First-principles data

When a two-dimensional crystal of Y4C4IBr3 is calculated with revPBE (remark: doubtful: it includes the strain energy of another functional's geometry), the energy of mixing from YCBr and YCI as such sheets is 0.729 meV/atom.